Simulation summary

At the DFT-LDA level, InGa2AlAs4 in #8 (remark: doubtful: it includes the strain energy of another functional's geometry) shows a formation energy from the elements of -0.31 eV atom⁻¹. According to HSE, HgCu4 in #87 has a theoretical band-gap energy of 0.00 eV.